With MS-B86bl, we obtain for germanium-site nitrogen (N(Ge)) in monoclinic Ba4GeTeI2 in P2/m (site fraction 1/4) (remark: doubtful: it includes the strain energy of another functional's geometry) a ΔE_sub of 0.96 eV.
Calculations on P substituting for N (site 4 of 4) in Ta3Nb5C4N4 in Cm (1 in 12) with HSE06 yield a ΔE_sub of 2.67 eV.